DFT results

| compound | functional | remark | result |
|---|---|---|---|
| tetragonal TiH$_{2}$(101)/tetragonal TmOI(001) interface | r2SCAN+rVV10 | this method failed a lab check: work of separation | work of separation 0.31 J/m^2 |
| F-43m SiGe(110) on R-3m RbDyS2(11-20) | r2SCAN+rVV10 with HSE06 band edges | 4f levels left out | valence-band edge of SiGe above that of RbDyS$_{2}$ 2.24 eV; conduction-band edge of SiGe above that of RbDyS$_{2}$ 0.11 eV |
| Si(001) with a GdSi overlayer, with Pd segregated at the interface | r2SCAN with HSE06 band edges | this method failed its lab check; 4f levels left out | n-type Schottky barrier 0.38 eV; p-type Schottky barrier 0.74 eV |
| RuGa on 3C-SiC(110) | r2SCAN with HSE06 band edges | this method failed its lab check | n-type Schottky barrier 0.50 eV; p-type Schottky barrier 1.72 eV |
| SiZrO$_{4}$/GaN stack | r2SCAN with hybrid band edges | a learned potential made the glass | hole injection barrier 1.802 eV |
| hexagonal MoSe$_{2}$(0001) covered by orthorhombic BaSi$_{2}$O$_{5}$(100) | r2SCAN+rVV10 with HSE06 band edges | - | valence-band edge of BaSi$_{2}$O$_{5}$ above that of MoSe$_{2}$ -0.70 eV; conduction-band edge of BaSi$_{2}$O$_{5}$ above that of MoSe$_{2}$ 4.57 eV |
| film of In(101) on La$_{2}$O$_{3}$(0001) | r2SCAN+rVV10 with HSE06 band edges | - | n-type Schottky barrier 1.69 eV |
| I-42d CuAlTe2(001) on F-43m GaP(100) | r2SCAN+rVV10 | - | minimum distance across the interface d$_{min}$ 2.23 angstrom |